formula & space group & method & volume [Å³/atom] \\
\hline
Rb$_{2}$Ra$_{2}$Mn$_{3}$TeO$_{12}$ & P$\bar{3}$m1, No. 164 & r2SCAN+U & 15 \\
BeHf$_{4}$Zr$_{2}$Cl$_{12}$ & P$\bar{1}$, No. 2 & r2SCAN+rVV10 & 23 \\
Ta4Ga2C3 & P-3m1 & r2SCAN & 13 \\
RbHf2N3 & P-3m1 & r2SCAN & 14 \\